Crystal & Symmetry & System & Method & Remark & Result \\
\hline
bare Cu(111) & - & Co atom (in C11H10Co2O5; bonded to 5 C, and to Cu of the surface) of the adsorbed product of the step CCTBA → CO* + C11H10Co2O5* (CCTBA dissociates at its Co-C bond), coverage 1.14 per nm² & r2SCAN+rVV10 & the product may have lower forms & shortest Co–C bond 1.76 Å; d$_{max}$(Co–C) 2.16 Å; adsorbate–surface Co–Cu bond length 2.73 Å; z coordinate relative to the highest non-hydrogen atom of the slab without adsorbate 2.3 Å \\
clean Co(0001) surface & - & C atom (bonded to 3 H and C; 3.4 Å above the adsorbate-free surface's top heavy atom) of intact adsorbed AlEt3, surface coverage 1.19 nm⁻² & r2SCAN on r2SCAN+rVV10 geometries & partly dissociated, with a bond stretched by over 18%; at best metastable, as a reacted form is lower & net Bader charge of the carbon atom in the ground state 0.04 e; Bader atomic charge q(C) in the core-hole final state, hole charge counted -1.07 e; change in adsorbate Bader electron population from the ground state to the core-hole state (overestimates electron transfer) 0.52 \\
c-boron nitride & - & (Vac$_\text{B}$–Mg$_\text{B}$) defect complex, charge -1, spin 1/2, about C1 symmetry, nucleus: Mg with 4 N at 1.86 to 1.97 Å, part of the defect, 2.81 Å from the atom with the most spin & PBEsol on HSE06 geometries & the ground state is unsure & C$_{Q}$(²⁵Mg) 10.8 MHz; atomic spin population (Voronoi partitioning) 0.000 electrons \\
intermediate of the gas-phase protolysis Pt(MeCp)(CH3)2Cl + HCl → Pt(MeCp)(CH3)Cl2 + CH4 & - & singlet state, with the old Pt-C and the new H-C as its only reacting bonds & r2SCAN-D4//ωB97X-D3(BJ) & not checked against measurements & enthalpy at 298 K with respect to the infinitely separated reactants 114.7 kJ/mol \\
Si-N bond breaking by H$_{3}$PO$_{4}$(aq) in SiBN modeled as a SiF$_{3}$-NHBH$_{2}$ cluster & - & with 3 extra explicit water molecules and 1 M etchant, via an associative route & LC-ωPBE-D3(BJ)/SMD//B3LYP-D4 & this method missed its lab check; in ωB97M-V/SMD it lies below a neighboring minimum, so is no barrier from that side & relative Gibbs energy of TS3 (Si-N scission, 25 °C, separated reactants = 0) 30.8 kJ/mol \\
HfO2 & Pca21 & Zr on Hf's site, net spin 0 μB at charge 0 and 1 μB at charge -1 & DD-r2SCAN & - & total mass-weighted distortion ΔQ (0/-1) 1.89 amu^½ Å; maximum atomic displacement between charge states 0 and -1 0.18 Å \\
α-quartz silicon dioxide & No. 154 & (Sn$_\text{Si}$–F$_\text{O}$) defect complex, net magnetization 0 μB (q = +1), 1 μB (q = 0), metastable geometry for q = +1 & HSE06 & it has rearranged away from the named sites & (1+/0) thermodynamic transition level above the valence band edge 3.79 eV; (1+/0) thermodynamic transition level below the conduction band edge 4.03 eV \\
NiCp2 adsorbed on bare monoclinic ZrO2(-111) & - & intact molecule, surface coverage 0.75 nm^-2 & r2SCAN+rVV10 & - & E$_{def}$,surf 0.16 eV; deformation energy of the adsorbate 0.03 eV; adsorbate-surface interaction energy relative to the deformed fragments -1.21 eV; non-local dispersion part of the adsorption energy -0.51 eV \\